First-principles data

PBE predicts that BaSrTi₂O₆ (P4mm, no. 99) has a unit-cell edge length a of 3.967 Å, a c lattice constant of 8.195 Å, a volumetric mass density of 5.366 g/cm^3 and an average nearest-neighbor distance of 2.081 Å.
In experiments on Er (hcp, P63/mmc), the density is 9066 kg/m³ (297 K). PBEsol gives Er (Fm-3m) a unit-cell edge length a of 4.949 Å, a volumetric mass density of 9.164 g/cm^3 and an average nearest-neighbor distance of 3.500 Å.
PBE predicts that RuRhCo₂ (Cm, no. 8) (+1% isotropic strain within the (010) plane) has a unit-cell edge length a of 9.570 Å, a cell length b of 2.629 Å, a c lattice constant of 4.528 Å, a volumetric mass density of 10.62 g/cm^3, an average nearest-neighbor distance of 2.563 Å and a min. Co–1NN distance of 2.541 Å.
PBEsol gives SnHfO3 (Pm-3m) (at 12 GPa) a unit-cell edge length a of 4.016 Å, a volumetric mass density of 8.851 g/cm^3, an average nearest-neighbor distance of 2.174 Å, a min. Hf–1NN distance of 2.008 Å, a distance from hafnium to the furthest atom in its first coordination sphere of 2.008 Å and a relative volume variation of -5.642 %.
r2SCAN gives Cu₅FBr₄ (I4/mmm, no. 139) (at p = 9 GPa) a unit-cell edge length a of 8.188 Å, a volumetric mass density of 6.550 g/cm^3, an average nearest-neighbor distance of 2.279 Å, a distance from bromine to the furthest atom in its first coordination sphere of 2.573 Å and a relative volume variation of -11.86 %.
PBE+U predicts that PdNi3F8 (R-3) has a unit-cell edge length a of 7.282 Å and a c lattice constant of 8.728 Å.
PBE gives HfVSe4 (P4/mmm) a unit-cell edge length a of 4.539 Å, a c lattice constant of 6.392 Å, a volumetric mass density of 6.876 g/cm^3 and an average nearest-neighbor distance of 2.756 Å.
PBE gives Ta3Nb3Ru2C4 (P-3m1) (+2% uniaxial strain along [1-100]) a unit-cell edge length a of 3.171 Å, a c lattice constant of 18.47 Å, a volumetric mass density of 11.20 g/cm^3, an average nearest-neighbor distance of 2.278 Å, a min. Ru–1NN distance of 2.746 Å and a distance from ruthenium to the furthest atom in its first coordination sphere of 3.171 Å.
rev-vdW-DF2 gives AlB2N3 (Amm2) (at 3 GPa) a unit-cell edge length a of 5.954 Å, a cell length b of 2.666 Å, a c lattice constant of 14.36 Å, a volumetric mass density of 2.641 g/cm^3, an average nearest-neighbor distance of 1.492 Å and a min. Al–1NN distance of 1.722 Å.
PBE+D3(BJ) predicts that CuBiSbCl (P3m1, no. 156) (at p = 1 GPa) has a unit-cell edge length a of 3.985 Å, a c lattice constant of 8.270 Å, a volumetric mass density of 6.272 g/cm^3, an average nearest-neighbor distance of 2.544 Å, a min. Cl–1NN distance of 2.375 Å and a distance from chlorine to the furthest atom in its first coordination sphere of 2.375 Å.
PBEsol predicts that Zr2TaCo2Si3 (Cmc21) (+0.8% biaxial strain in the (001) plane) has a unit-cell edge length a of 3.763 Å, a cell length b of 9.949 Å, a c lattice constant of 12.57 Å, a volumetric mass density of 7.979 g/cm^3, an average nearest-neighbor distance of 2.416 Å and a min. Zr–1NN distance of 2.621 Å.
PBE gives SrFeCO₂ (P4/mmm, no. 123) a unit-cell edge length a of 4.048 Å, a c lattice constant of 3.648 Å, a volumetric mass density of 5.208 g/cm^3, an average nearest-neighbor distance of 2.084 Å, a min. Sr–1NN distance of 2.725 Å and a distance from strontium to the furthest atom in its first coordination sphere of 2.862 Å.
PBEsol predicts that SnSi4C5 (I-4m2) has a unit-cell edge length a of 3.170 Å, a c lattice constant of 22.55 Å, a volumetric mass density of 4.265 g/cm^3, an average nearest-neighbor distance of 1.923 Å, a min. Sn–1NN distance of 2.118 Å and a distance from tin to the furthest atom in its first coordination sphere of 2.118 Å.
r2SCAN predicts that HfMoN2 (P-6m2) (at 5 GPa) has a unit-cell edge length a of 2.930 Å, a c lattice constant of 5.773 Å, a volumetric mass density of 11.70 g/cm^3, an average nearest-neighbor distance of 2.191 Å, a min. Hf–1NN distance of 2.293 Å and a distance from hafnium to the furthest atom in its first coordination sphere of 2.293 Å.
rev-vdW-DF2 gives TiMoSeTe3 (P3m1) (-3% uniaxial strain along [11-20]) a unit-cell edge length a of 3.558 Å, a c lattice constant of 13.87 Å, a volumetric mass density of 6.771 g/cm^3, an average nearest-neighbor distance of 2.681 Å, a min. Se–1NN distance of 2.564 Å and a distance from selenium to the furthest atom in its first coordination sphere of 2.597 Å.
PBE gives Y₂RhZn (P4/mmm, no. 123) (+3% isotropic strain within the (001) plane) a unit-cell edge length a of 3.611 Å, a c lattice constant of 6.802 Å, a volumetric mass density of 6.480 g/cm^3, an average nearest-neighbor distance of 3.047 Å, a min. Y–1NN distance of 3.025 Å and a (001) out-of-plane strain of -2.898 %.